1. initially bare TiN(100), after adsorbing 8.4 Cl per nm², reaction Cl(g) → Cl(surface), 0.71 nm² cell: RPBE//r2SCAN+rVV10 (remark: not checked against measurements) mean reaction energy (from zero up to this coverage) -2.92 eV
2. amorphous In-Ga-Zn oxide (In:Ga:Zn = 4:1:1), Ga atom (neighbours O at 1.83, 1.83, 1.84 and 1.92 Å; nearest metal In at 2.93 Å), defect-free, quenched sample 4: HSE06 ΔSCF on r2SCAN geometries (remark: not checked against measurements; a learned potential made the glass) core-level Ga 2p binding-energy shift (relative to its element's mean in the defect-free film) 0.17 eV